Computed values

We ran TASK on Sc5InN6 [Pmmm] (remark: doubtful) and found that its electron effective mass is 0.34 m0.
We ran r2SCAN meta-GGA on Al4NP2As [No. 25] (remark: doubtful) and found that its electron effective mass is 0.26 m0.
When Cs2CaCdP2 [No. 115] is calculated with mBJ, the electron effective mass is 0.29 m0.
When PbSiS4 [No. 82] is calculated with r2SCAN meta-GGA, the electron effective mass is 0.73 m0.
When CsBaAs [P4/nmm] is calculated with DFT (PBEsol), the electron effective mass is 0.26 m0.
We ran r2SCAN meta-GGA on CaAg2SiS4 [I-42m] and found that its electron effective mass is 0.27 m0.
When KNa2ZnH5 [No. 71] is calculated with r2SCAN meta-GGA, the electron effective mass is 0.37 m0.
We ran HSE06 hybrid DFT on InGa4Sb5 [I-4m2] and found that its electron effective mass is 0.03 m0.
When MgZn3STe3 [No. 160] is calculated with mTASK (remark: doubtful), the electron effective mass is 0.28 m0.
When Cd2Hg2STe3 [No. 156] is calculated with HSE06 hybrid DFT (remark: doubtful: the gap is so narrow that the bands may be inverted), the electron effective mass is 0.04 m0.
We ran rev-vdW-DF2 on ZrSe2Cl2 [No. 12] and found that its electron effective mass is 0.41 m0.
We ran DFT (PBEsol) on K2NaRbAg2Bi2 [No. 6] and found that its electron effective mass is 0.16 m0.
We ran r2SCAN+D3(BJ) on LiCa2NS [P4/mmm] and found that its electron effective mass is 0.40 m0.
When LaSc2H3At6 [Cm] is calculated with r2SCAN meta-GGA (remark: doubtful), the electron effective mass is 1.31 m0.
When Rb2H2S [C2/c] is calculated with DFT (PBEsol), the electron effective mass is 0.58 m0.
When MgCd4Se5 [R3m] is calculated with DFT (PBEsol), the electron effective mass is 0.08 m0.